DFT results

| Formula | Symmetry | System | Theory | EA [eV] |
|---|---|---|---|---|
| antifluorite dimagnesium carbide | - | (1 1 0) surface, 7.7 Å film | DFT (r2SCAN) | 3.5 |
| TeO₂ (tellurium dioxide) | Fdd2 | (0 1 0) surface, 13.2 Å film | HSEsol+SOC | 2.4 |
| Cd₂ZnSeTe₂ | I4̄m2 | (1 0 0) surface, 8.8 Å film | TASK | 3.1 |
| Cs₂PbCl₂At₂ | I4/mmm | (1 0 0) surface, 11.3 Å film | hybrid DFT (HSE06) | 2.4 |
| rocksalt strontium polonide | - | (0 0 1) surface, 16.9 Å film | v2-sregTM | 2.7 |
| KAg₂VO₄ | I4̄2m | (1 0 0) surface, 5.8 Å film | hybrid DFT (HSE06) | 3.3 |
| SrMgZn₂F₈ | Cmmm | (0 1 0) surface, 10.6 Å film | vdW-DF | 2.8 |
| ordered Cd₀.₂Zn₀.₈Te | I4̄ | (1 0 0) surface, 19.4 Å film | hybrid DFT (HSE06) | 3.9 |